[rev-vdW-DF2] ZrSSe (S-Zr-Se from the top) on ZrSe2 halfway between AbC AcB and AbC BaC stacking, stacking listed bottom to top, anions in uppercase, layers strained to a common in-plane lattice constant (remark: not checked against measurements; sensitive to the choice of valence shells): energy relative to AbC AcB stacking = 14.74 meV per unit cell, interlayer spacing between the facing atomic planes = 3.154 Å
[rev-vdW-DF2] vertically stacked bilayer of ZrSSe over SnS2 (ZrSSe ordered Se-Zr-S from below) in AbC CbA stacking, stacking listed bottom to top, anions in uppercase, layers strained to a common in-plane lattice constant (remark: not checked against measurements; sensitive to the choice of valence shells): energy relative to AbC AcB stacking = 69.45 meV per unit cell, interlayer spacing between the facing atomic planes = 3.617 Å
[rev-vdW-DF2] SnSSe (S-Sn-Se from the top) on SnS2 halfway between AbC AcB and AbC BaC stacking, stacking listed bottom to top, anions in uppercase, layers strained to a common in-plane lattice constant (remark: not checked against measurements; sensitive to the choice of valence shells): energy relative to AbC AcB stacking = 21.39 meV per unit cell, interlayer spacing between the facing atomic planes = 3.123 Å
[HSE06-D3(BJ) on r2SCAN+rVV10 geometries] a bilayer of PtSSe (Se-Pt-S from the bottom) on PtS2 midway between AbC AcB and AbC BaC stacking, sites lettered from the bottom, anions in capitals, strained to a common lattice (remark: not checked against measurements; sensitive to the layer spacing, which this method didn't relax): energy relative to AbC AcB stacking = 46.44 meV per unit cell
[r2SCAN+rVV10] a bilayer of BiTeCl (Te-Bi-Cl from the bottom) in AbC CbA stacking, sites lettered from the bottom, anions in capitals (remark: not checked against measurements): energy relative to AbC AcB stacking = 81.86 meV per unit cell, interlayer spacing between the facing atomic planes = 3.887 Å, electrostatic potential step (vacuum above minus below) = -1966.8 mV